DFT results

VN [P63/mmc], neutral V vacancy (site 2 of 2), 32-atom cell / LDA (remark: doubtful) / total magnetic moment per cell 0.004 μB / largest atomic spin magnetic moment 0.001 μB
MgGa2GeN4 [I-4], neutral Mg vacancy, 40-atom cell / GGA-PBEsol / total magnetic moment per cell 2 μB / largest atomic spin magnetic moment 0.281 μB
Mg2GeSiN4 [P2_1], Mg-site Bi (Bi_Mg) (site 1 of 2), substituted fraction x = 1/8 / r²SCAN+D3(BJ) / total magnetic moment per cell 1 μB / largest atomic spin magnetic moment 0.116 μB
ScYAlN3 [P3m1], Y-site Cd (Cd_Y), substituted fraction x = 1/4 / AM05 (remark: doubtful) / total magnetic moment per cell 0.208 μB / largest atomic spin magnetic moment 0.023 μB
In2GaPAs2 [P1], neutral Ga monovacancy (V_Ga) (next to 4 As), 24-atom supercell / PW91 (remark: doubtful) / total magnetic moment per cell 0.174 μB / largest atomic spin magnetic moment 0.070 μB
Cd8SSe4Te3 [P3m1], Cd-site Au (Au_Cd) (site 7 of 8), dopant: Au, 12.5% / TASK (remark: doubtful) / total magnetic moment per cell 0.017 μB / largest atomic spin magnetic moment 0.005 μB
ordered Sn0.2Si0.8C [P3m1], neutral interstitial C (C_i), 30-atom supercell / HSE06@PBE / total magnetic moment per cell 2 μB / largest atomic spin magnetic moment 0.243 μB
Ba2ZnMoO6 [Fm-3m], O-site N (N_O), substituted fraction x = 1/24 / HSE06 (remark: doubtful) / total magnetic moment per cell 1 μB
MgIn2S4 [I41/amd], Na substituting for Mg, 1 in 4 / r²SCAN / total magnetic moment per cell 1 μB / largest atomic spin magnetic moment 0.119 μB
NbSe2Br2, Nb-site Hf (Hf_Nb) in a sheet, substituted fraction x = 1/6 / GGA-PBEsol / total magnetic moment per cell 1 μB / largest atomic spin magnetic moment 0.484 μB
rhombohedral BiFeO3 [R3c], neutral Bi vacancy, 30-atom cell / GGA-PBE / total magnetic moment per cell 1 μB / largest atomic spin magnetic moment 3.440 μB
M'-YTaO4 [P2/c], neutral Y vacancy, 24-atom cell / GGA-PBE / total magnetic moment per cell 3 μB / largest atomic spin magnetic moment 0.311 μB
ordered Ge0.75Si0.25O2 [C2], Ge-site In (In_Ge) (site 2 of 2), substituted fraction x = 1/6 / PBEsol+D3(BJ) / total magnetic moment per cell 1 μB / largest atomic spin magnetic moment 0.235 μB
ordered Ge0.5Si0.5O2 [C222_1], O-site P (P_O) (site 1 of 2), substituted fraction x = 1/16 / LDA / total magnetic moment per cell 1 μB / largest atomic spin magnetic moment 0.363 μB
alpha-trisilicon tetranitride [P31c], N-site C (C_N) (site 2 of 4), substituted fraction x = 1/16 / GGA-PBEsol (remark: doubtful) / total magnetic moment per cell 0.500 μB / largest atomic spin magnetic moment 0.190 μB
Ba2HfZrO6 [P4/mmm], Hf-site vanadium, substituted fraction x = 1/4 / r²SCAN / total magnetic moment per cell 1 μB / largest atomic spin magnetic moment 0.980 μB
cotunnite-type strontium dihydride [Pnma], Sr-site K (K_Sr), substituted fraction x = 1/8 / PBE+D3(BJ) (remark: doubtful) / total magnetic moment per cell 0.114 μB / largest atomic spin magnetic moment 0.004 μB
GeSi2N4 [I-42d], neutral N interstitial, 28-atom cell / GGA-PBE / total magnetic moment per cell 1 μB / largest atomic spin magnetic moment 0.324 μB
zinc-blende SnC [F-43m], N substituting for C, 1 in 16 / GGA-PBEsol (remark: doubtful) / total magnetic moment per cell 0.124 μB / largest atomic spin magnetic moment 0.010 μB
SbVSe4 [P-6m2], Ti substituting for V, under +2% of biaxial strain in the (0001) plane (on the ordered crystal's own axes), 1 in 4 / GGA-PBE (remark: doubtful) / total magnetic moment per cell 3.442 μB
B1 calcium monosulfide, neutral Ca monovacancy (V_Ca), 32-atom supercell / GGA-PBEsol (remark: doubtful: the moment doesn't fit the electron count, so bands are partly filled on this k-mesh) / total magnetic moment per cell 1.178 μB / largest atomic spin magnetic moment 0.072 μB
GeBi2Te4, Bi-site Cd (Cd_Bi) in a sheet, at an equibiaxial in-plane strain of +1%, 1 of every 8 replaced / HSE06 (remark: doubtful) / total magnetic moment per cell 0.498 μB / largest atomic spin magnetic moment 0.043 μB
CdZnGe2O6 [R3], neutral Zn monovacancy (V_Zn), 40-atom supercell / WC / total magnetic moment per cell 2 μB / largest atomic spin magnetic moment 0.143 μB
B2 cobalt monoaluminide, neutral Co monovacancy (V_Co), 32-atom supercell / GGA-PBE (remark: doubtful) / total magnetic moment per cell 0.820 μB